Formula  Theory  Remark  Thermodynamic threshold energy at 0 K [eV]
CrOCl$_{2}$⁻ + O dissociation channel of electron attachment to an isolated CrO$_{2}$Cl$_{2}$ molecule  PBE0-D3(BJ)//ωB97X-D3(BJ)  not checked against measurements; the double hybrid and the other functionals disagree  0.63
the gas-phase dissociative electron attachment e⁻ + HfBr(NMe2)2 → HfBr(NMe2)⁻ + NMe2  ωB97M-V//ωB97X-D3(BJ)  not checked against measurements  3.18